First-principles data

## NaAg2BiBr6 (space group R3), Pt_Na defect, on 1 of 4 sublattice sites
PBEsol results
calculated energy gap between occupied and unoccupied states: 0.000 eV

## TaAs (space group I41md), Cd_Ta defect, x_Cd = 10%
HSE06 results
calculated energy gap between occupied and unoccupied states: 0.000 eV